Calculated properties

Sr2Zn5Ge3 in Cmm2, Li substituting for Zn (next to 1 Ge and 4 Zn), 1 in 15; TM; average DOS within approximately ±0.4 eV of the Fermi level: 0.267 states/eV per atom
ordered Cs$_{0.6}$Rb$_{0.4}$I, (100)-oriented film, t$_{film}$ ≈ 8 Å, surface ∥ parent {211}_cubic; DFT-HSE06; CBM depth below vacuum: 1.74 eV
GeSe$_2$ in I$\bar{4}$2d, Mo substituting for Ge, 1 out of 10; DSH; calculated largest energy gap near the Fermi level: 1.864 eV; calculated ε(lowest unoccupied) − ε(highest occupied): 1.864 eV [observed: undoped GeSe2 (amorphous): optical gap 2.18 eV (298 K, Tauc gap)]
Al$_2$C$_2$V$_3$W (11$\bar{2}$0) in P3m1, 5.8-Å-thick slab; PET-OMAD-S (machine-learned potential); γ$_{surf}$: 2.97 J m-2
Zn2TeSe in Pmc21; DFT-PBEsol; bulk modulus K: 57 GPa
Mg4YAu5 in P4/mmm, Ga substituting for Au (site 1 of 3), 1 in 20; r2SCAN+rVV10; average DOS within approximately ±0.4 eV of the Fermi level: 0.341 states/eV per atom
Na$_3$O$_4$Pu in Fmmm, Ce substituting for Pu, 1 out of 4; DFT-HSE06 (remark: doubtful); calculated largest energy gap near the Fermi level: 1.134 eV
HfTa3SiGe in C2; r2SCAN-L; average DOS within approximately ±0.4 eV of the Fermi level: 0.554 states/eV per atom
In$_4$IrRh$_2$ (10$\bar{1}$1) in R$\bar{3}$m, 7.7-Å-thick slab; DFT-r2SCAN; mean distance to the closest neighbouring atom: 2.650 Å; separation of the film's two opposite outermost atomic planes: 6.704 Å; shortest nearest-neighbor distance: 2.621 Å
HfIrGe in P63mc, (10-10) surface, 11.0 Å film; optB88-vdW (remark: doubtful: it includes the strain energy of another functional's geometry); γ$_{surf}$: 1.94 J m-2
BiFO$_3$S (110) in P2$_1$/m, 7.6-Å-thick slab; DFT-PBEsol; CBM depth below vacuum: 3.00 eV
Al$_2$SeTe$_3$Zn in P1; vdW-DF2; cell volume per atom: 32.7 Å³/atom
Al$_{12}$Cr, (001)-oriented film, thickness ≈ 8 Å, Si substituted for the outermost Al; DFT-HSE06; calculated energy gap: 0.00 eV
Ga$_6$P$_5$Sb in P3m1, Zn substituting for Ga (site 3 of 6), 1 out of 18; SOGGA; substitutional energy: 0.30 eV
Ca$_2$S$_4$Si (001) in Fddd, 11.2-Å-thick slab; DFT-PBEsol; γ$_{surf}$: 0.41 J m-2
Bi$_2$GaHf$_6$ in P$\bar{6}$2m, neutral Hf vacancy (12-fold site), 27-atom supercell, referenced to the pure elements; DFT-HSE06 (remark: doubtful: it includes the strain energy of another functional's geometry); formation energy E$_f$: 2.28 eV
Cd$_5$Se$_5$TeZn in Pmm2, Ga substituting for Cd (site 5 of 5), 1 out of 10; DFT-HSE06; calculated largest energy gap near the Fermi level: 0.817 eV; calculated ε(lowest unoccupied) − ε(highest occupied): 0.000 eV
YIr2O6 in P-31m; DFT (LDA) (remark: not the ground state; doubtful: it includes the strain energy of another functional's geometry); E$_f$: -1.86 eV/atom
Ag$_5$Cu$_3$ (11$\bar{2}$0) in R3m, 4.2-Å-thick slab; PET-OMat-S (machine-learned potential); γ$_{surf}$: 1.03 J m-2
AsTiV (100) in P4/nmm, 8.9-Å-thick slab; DFT-r2SCAN; vacuum work function: 3.97 eV
Cu$_4$InSb in F$\bar{4}$3m, neutral Sb-on-Cu antisite defect, 24-site supercell; DFT-HSE06; calculated ε(lowest unoccupied) − ε(highest occupied): 0.000 eV
Ni6SnSe2 in I4mm, (100) surface, 7.3 Å film; DFT-r2SCAN; γ$_{surf}$: 1.28 J m-2
ZrCd in P4/nmm, neutral Cd-on-Zr antisite, 36-atom cell, Cd-rich; r2SCAN+rVV10; formation energy E$_f$: 0.04 eV
Mn$_3$Nb$_2$Ta in P4/mmm; DFT-PBEsol; bulk modulus K: 246 GPa
Co$_6$HfSi$_6$Zr$_2$ in I4/mmm; DFT-PBEsol; average DOS within approximately ±0.4 eV of the Fermi level: 0.563 states/eV per atom
Al$_4$AsGa$_4$P$_7$ in R3m; DFT-HSE06; calculated largest energy gap near the Fermi level: 1.758 eV; calculated ε(lowest unoccupied) − ε(highest occupied): 1.758 eV
Cs$_2$H$_4$Ni in I4/mmm; DFT (LDA) (remark: without LO-TO splitting); top zone-centre optical mode: 1913 cm^-1
Pt$_3$S$_5$Se, Sb substituting for Pt (next to 6 S) in a sheet, 1 out of 9; HISS (remark: doubtful); VBM depth below vacuum: 5.04 eV
Al$_2$Ga$_3$In$_2$N$_7$ in Cm, C substituting for N (next to 3 Al and 1 Ga), 1 out of 21; DFT-HSE06 (remark: doubtful); calculated largest energy gap near the Fermi level: 1.112 eV
CaCsIO$_6$Sr in R3; DFT-r2SCAN; C44: 27.40 GPa; alloy formation enthalpy from the R3 parent compounds CsSr$_2$O$_6$I and CsCa$_2$O$_6$I: -9.226 meV per atom; VRH Poisson's ratio: 0.329; longitudinal wave velocity of the polycrystalline aggregate: 4.826 km s⁻¹; polycrystalline transverse sound velocity: 2.437 km s⁻¹; Debye temperature Θ$_D$ from the average sound velocity: 315.5 K
Mo$_5$TaW$_4$ (101) in P4/mmm, 12.4-Å-thick slab; DFT-PBEsol; vacuum work function: 4.09 eV
Ca3Pd4Al4 in I-42m, neutral Ca vacancy (site 2 of 2), 33-atom cell, from the pure elements; DFT-r2SCAN; formation energy E$_f$: 2.73 eV